First-principles data

amorphous In-Ga-Zn-O (In:Ga:Zn = 2:1:1), mean spectrum of 8 random O atoms, defect-free, quenched sample 6, 1 eV broadening, energy scale calibrated to ZnO's measured peak | r2SCAN with a full core hole (remark: not checked against measurements; a learned potential made the glass) | σ_peak (O K-edge absorption, 1st of 2 peaks): 1.00 Mb | σ_peak (O K-edge, 2nd of 2 peaks): 0.76 Mb
melt-quenched amorphous InGaZnO4 (quench rate 3 K/ps), O atom (bonded to 2 In and 2 Ga; 3.37 Å from the defect) at an O vacancy holding two H (charge 0; as two H on metals; the missing O was bonded to 2 In and 2 Zn; nearest metals In at 2.0 Å, Zn at 2.0 Å, Zn at 2.2 Å, In at 2.7 Å and Ga at 3.3 Å) | LAK on r2SCAN geometries (remark: such values missed their lab check; a learned potential made the glass) | NQCC C_Q for ¹⁷O: -1.85 MHz
orthorhombic MoN (molybdenum mononitride) (space group Pnma, orthorhombic), Sn_i diffusion, axes b < c < a | RPBE on r2SCAN geometries (remark: not checked against measurements; the perfect host can distort, which makes this less sure) | migration barrier Em (∥ [010]): 2.70 eV | migration barrier in all three dimensions: 3.24 eV | solution energy at the highest saddle point, relative to bulk Sn: 13.25 eV
amorphous In-Ga-Zn-O (In:Ga:Zn = 2:1:2), O atom (of those within 4 Å) whose 1s level changes most at an O vacancy (charge 0) | LAK ΔSCF on r2SCAN geometries (remark: not checked against measurements; a learned potential made the glass; some sites may ionize in a larger cell; some sites include a lasting rearrangement of the glass) | mean O 1s binding-energy shift of the 3 sites coordinated by 1 In and 2 Ga, referenced to the mean for O in the defect-free film: 0.05 eV
the reaction HCOOH* → COOH* + H* on Ir(211) precovered with 1.6 (EtCp) per nm², 1.82 nm² cell | RPBE//rev-vdW-DF2 (remark: any barrier to entering the layer is left out) | Ea,app (from the gas-phase reactant): 0.00 eV
the reaction Rh(acac)3* → Rh(CH3C(O)CHC(CH2)O)(acac)2* + H* on Rh(211) precovered with 1.1 acac per nm², 1.78 nm² cell, acac: acetylacetonate | RPBE//rev-vdW-DF2 (remark: the barrier may be too high, as the path starts above the reactants' lowest state; any barrier to entering the layer is left out) | Ea,app (from the gas-phase reactant): 2.78 eV
cubic yttrium(III) oxide, zirconium-for-yttrium substitution adjacent to an aluminum-for-yttrium substitution, charge 0, spin 1/2, on the Y site with 6 O at a mean 2.28 Å and the Y site with 6 O at a mean 2.28 Å, about C1 symmetry, nucleus: Y with 6 O at 2.24 to 2.42 Å, with the most spin | PBEsol on HSE06 geometries | Voronoi atomic spin population ρ: 0.176 electrons
cleavage of the Si-N bond in Si(NHSiH3)(NH2)2-NHSiH3 (Si3N4 cluster model) by aqueous F⁻ in the presence of NH4⁺, 3 further explicit waters, etchant at 1 mol/L, its parts already together, associative path | ωB97M-V/SMD//B3LYP-D4 (remark: this method missed its lab check) | G_rel of the product complex (25 °C, reference: infinitely separated reactants): -41.2 kJ/mol
one Si atom on free-standing graphene with a four-atom hole (one C and its three neighbours), where it lands | r2SCAN+rVV10 | highest harmonic vibrational frequency of the guest (sheet fixed): 460 cm-1 | frozen-sheet ν̃_harm of the 2nd highest guest mode: 448 cm-1 | 3rd highest harmonic wavenumber of the guest with the sheet frozen: 177 cm-1
diamond (carbon), oxygen on a lattice site adjacent to boron on a lattice site, in its lowest form at each charge | DFT (r2SCAN) (remark: the spin is unsure) | lowest principal value of the elastic dipole tensor for q = -1, EF = E_VBM (positive = expansive): 1.0 eV | intermediate principal value of the elastic dipole tensor (positive = expansive) for charge state -1, Fermi level at the VBM: 22.8 eV | maximum eigenvalue of the elastic dipole tensor Pij for q = -1 and EF = E_VBM (positive = expansive): 23.4 eV
cubic Al (aluminium) (space group Fm-3m, cubic), S trapped at a vacancy, vacancies in equilibrium, under 1 bar of S2, if no compound forms | r2SCAN+rVV10 on rescaled r2SCAN geometries (remark: not checked against measurements) | log₁₀ solubility of S (S/host atomic ratio) at 100 °C: -3.8 | log₁₀ solubility of S (S/host atomic ratio) at 400 °C: -3.5 | log₁₀ solubility of S (S/host atomic ratio) at 800 °C: -3.2
H2* → 2 H* on Al-terminated Al3Ta(110) at 17.2 Al nm⁻² precoverage, 1.4 nm² cell | r2SCAN+rVV10//rev-vdW-DF2 (remark: the same calculation in rev-vdW-DF2 missed its lab check on clean surfaces' barriers) | reverse barrier referenced to the products adsorbed separately: 1.31 eV | Ea,app (from the gas-phase reactant): 1.15 eV | TS energy shift, covered minus clean surface, gas-referenced: 0.19 eV
bare monoclinic ZrO2(001) substrate, ordered monolayer of the carboxylic acid C11H5F17O2 (R-COOH → RCOO* + H*, R = 1H,1H,2H,2H-perfluorodecyl, H* on a surface anion), 1.86 molecules per nm², 1 per cell | BEEF-vdW on rev-vdW-DF2 geometries (remark: not checked against measurements; the surface may rebuild to a lower form; includes a rearrangement of the surface) | SAM formation energy per molecule vs the unfunctionalized surface and gas-phase precursor (negative if exothermic): -2.74 eV
AlHI* → AlI* + H* step on the Al-terminated γ-TiAl(110) slab | rev-vdW-DF2 (remark: this method missed its lab check; no saddle, as the path falls straight to the products) | barrier along the proposed path, relative to the adsorbed reactant: 0.11 eV
monoclinic hafnium dioxide (space group P21/c, monoclinic), missing oxygen atom adjacent to a nitrogen-for-oxygen substitution, on the O site with 4 Hf neighbours at a mean 2.20 Å and the O site with 3 Hf neighbours at a mean 2.08 Å, net spin 0 μB at charge +1 and 1 μB at charge 0 | DD-r2SCAN | (0/+) level relative to the valence band maximum: 4.48 eV | (0/+) level's depth below the conduction band minimum: 2.10 eV
SiH3SiHSiH3* on Si-terminated NiSi2(111) precovered by CH2CHCH2* at 5.2 nm⁻², 1.15 nm² cell | optB88-vdW//rev-vdW-DF2 (remark: the same calculation in rev-vdW-DF2 missed its lab check on clean surfaces; the surface itself rearranges; the layer has a lower arrangement that the search missed; the search may have missed a lower arrangement of the layer) | energy of formation from SiH4(g) and H2(g): 0.60 eV | change in adsorption energy relative to the clean surface (positive = weaker binding): 1.49 eV